Calculated properties

With r2SCAN+rVV10, we obtain for a vacuum-separated HfO2 (101) slab containing 6 cation planes and constructed from the tetragonal structure (space group P42/nmc) (indexed on a 3.6 × 3.6 × 5.2 Å cell, with 2 H2O taken up on each face, doped with 1 Ti for Hf per 45 Å² cell, dopants in the outermost cation layer at the face with the lower vacuum level before doping) (remark: this method missed its lab check; includes the doped film's leaving its phase) a segregation energy from the film's middle (negative if favorable) of -0.534 eV per Ti.
With r2SCAN+rVV10, we obtain for a freestanding (001)-oriented monoclinic Hf0.5Zr0.5O2 (P21/c) thin film with a thickness of 6 cation layers (Hf and Zr in alternate planes, 2×1 cell, bare, doped with 1 Ti for Hf per 53 Å² cell, dopants in the second cation layer at the face with the lower vacuum level before doping) (remark: this method missed its lab check) a segregation energy from the film's middle (negative if favorable) of -0.090 eV per Ti.
With PBEsol on r2SCAN+rVV10 geometries, we obtain for a freestanding (111)-oriented monoclinic ZrO2 (P21/c) thin film with a thickness of 6 cation layers (bare film, 1 Zr replaced by Ti per 49 Å², dopants one cation layer below the surface) (remark: the same calculation in r2SCAN+rVV10 missed its lab check) a segregation energy from the film's middle (negative if favorable) of -0.143 eV per Ti.